DFT results

| formula | space group | system | functional | result |
|---|---|---|---|---|
| TaNbVN3 | P3m1 | +3% axial strain in the [0001] direction | LDA | volume 9.9 Å³ per atom |
| ScBa2NbO6 | P4/mmm | - | GGA-PBE | mean electron mass 0.46 electron masses |